| formula | space group | case | theory | remark | highest-frequency Γ mode without LO–TO splitting [cm^-1] |
|---|---|---|---|---|---|
| hexagonal PtSn | - | -1.5% biaxial strain in the (0001) plane | DFT-HSE06 | without LO-TO splitting | 189 |
| monoclinic SrZnGa2O5 | C2, no. 5 | - | DFT-PBEsol | without LO-TO splitting | 753 |
| rhombohedral Sc3InO6 | R-3, no. 148 | - | MACE-MPA-0 (machine-learned potential) | without LO-TO splitting | 613 |
| trigonal ScAlWO6 | P-31c, no. 163 | - | r²SCAN+D3(BJ) | without LO-TO splitting | 835 |
| trigonal In2AlP2Bi | P-3m1, no. 164 | - | PET-MAD-S 1.6 (machine-learned potential) | without LO-TO splitting | 275 |
| monoclinic AgBrCl | P21/m, no. 11 | +2% uniaxial strain along [010], other dimensions held | r²SCAN+D3(BJ) | without LO-TO splitting | 234 |
| trigonal CsInCdBr6 | P312, no. 149 | - | DFT-r2SCAN | without LO-TO splitting | 186 |
| rhombohedral CaHfO3 | R3c, no. 161 | - | SevenNet-0+D3(BJ) (machine-learned potential) | without LO-TO splitting | 778 |
| Ti2Se | P63/mmc | - | DFT-HSE06 | without LO-TO splitting | 348 |
| trigonal WMo5N3 | P3m1, no. 156 | - | MACE-MPA-0 (machine-learned potential) | without LO-TO splitting | 498 |
| TaAsS | P21/c | - | SevenNet-0 (machine-learned potential) | doubtful: it relaxed to a cell whose proportions differ from the given one's by over 8%; without LO-TO splitting | 312 |
| orthorhombic SrPb4Se2S3 | Immm, no. 71 | - | DFT-r2SCAN | without LO-TO splitting | 225 |